Calculated properties

According to LAK on r2SCAN geometries, a Ga atom (bonded to 4 O; 3.64 Å from the defect) at interstitial H (charge -1; as a hydroxyl; nearest metals Zn at 2.2 Å, Ga at 2.2 Å, Ga at 2.6 Å, Zn at 2.8 Å and In at 3.1 Å) in a-InGaZnO4 (remark: such values missed their lab check; a learned potential made the glass; metals trap two of the electrons, and in HSE06 such forms are almost never as stable as charge +1; includes a lasting rearrangement of the glass) has a ⁷¹Ga quadrupole coupling constant (C_Q) of 6.8 MHz.